Q: What does DFT-r2SCAN give for a Zn atom (bonded to 4 O; to 5 O without the defect; 2.42 Å from the defect) at an O vacancy (charge 0; the missing O was bonded to 1 In, 1 Ga and 1 Zn; nearest metals Ga at 1.8 Å, In at 2.1 Å, Zn at 2.4 Å, Ga at 2.8 Å and Ga at 3.2 Å) in amorphous InGaZnO4 (remark: not checked against measurements; a learned potential made the glass; it may ionize in a larger cell; with the core hole its sign may differ)?
A: The Zn 1s binding energy shift in the initial-state approximation, relative to the Zn mean in the pristine film is 0.72 eV and the initial-state Zn 1s core-level binding energy shift relative to the same atom in the defect-free structure is 0.69 eV.

Task: estimate the optB88-vdW//r²SCAN+rVV10 result for the reaction O-H* + Ge2H6 → O-GeH2(GeH3)* + H2 on OH-terminated amorphous SiO2 (4.1 OH nm⁻²) (1.45 nm² cell) (remark: not checked against measurements; one patch of a glass that a learned potential made; the slab has a lower form).
Answer: reaction energy to the adsorbed products, relative to the separated reactants -0.60 eV, energy of the separated products relative to the separated reactants -0.57 eV and desorption energy of the gaseous by-product 0.03 eV

Q: What does r²SCAN+rVV10 give for a vacuum-separated HfO2 (101) slab containing 10 cation planes and constructed from the tetragonal structure (space group P42/nmc) (indexed on a 3.6 × 3.6 × 5.2 Å cell, bare) (remark: not checked against measurements)?
A: The E_surf (mean of both faces) is 1.56 J/m2, the E_rel (reference: bulk monoclinic P21/c) is 345.0 meV per cation, the parent-crystal ΔE vs. bulk monoclinic (P21/c) is 127.8 meV per cation and the abs(E_vac(top face) − E_vac(bottom face)) is 0.00 eV.